Calculated properties

Cd2MgIr4Si (No. 38) / r²SCAN / avg. distance from Mg to its 8 NNs 2.689 Å
InMgAg2Sr12 (No. 65) / r²SCAN / avg. distance from Mg to its 8 NNs 3.515 Å